Simulation summary

Task: estimate the PBEsol+SOC result for Gd3Cu2AgO6 (space group C2/m) (remark: doubtful).
Answer: electron effective mass 2.98 m0

Task: estimate the DFT (r2SCAN) result for Nb2ScLuO8 (space group Cm, No. 8) (remark: without LO-TO splitting).
Answer: highest Γ-point phonon frequency 880 cm^-1

Task: estimate the DFT-LDA result for Pt2Mg2Ca (space group I4/mmm, No. 139).
Answer: volume per atom 19.6 Å³/atom

Q: What does DFT-LDA give for ZrInSn2 (space group P4/mmm)?
A: The volume per atom is 22.2 Å³/atom.

Q: What does DFT (r2SCAN) give for alpha-PbO2-type stannic oxide (space group Pbcn, No. 60) (biaxially strained by +1.6% in the (001) plane)?
A: The lowest zone-centre optic mode frequency (negative when imaginary) is 143.8 cm^-1, the one-third of the trace of the high-frequency dielectric tensor is 4.282 and the zero-frequency electronic refractive index (directional average) is 2.069.
In the lab, unstrained SnO2 (P42/mnm) shows a refractive index of 1.997 (at 589 nm). In the lab, unstrained SnO2 (rutile, P42/mnm) shows an electronic permittivity of 3.92 (low temperature).

Task: estimate the DFT (r2SCAN) result for ordered Sr0.25Ca0.75Te0.5S0.5 (space group Cmmm, No. 65) (biaxially strained by -1.5% in the (001) plane).
Answer: strain energy per atom 4.020 meV per atom and average of the two in-plane principal stresses (tension taken as positive) -1.504 GPa

Q: What does HSE03 give for ordered Sn0.625Si0.375 (space group P-43m, No. 215)?
A: The computed lowest direct bandgap is 0.250 eV.

Q: What does mTASK give for In3PSb2 (space group Imm2, No. 44)?
A: The computed energy band gap is 0.48 eV.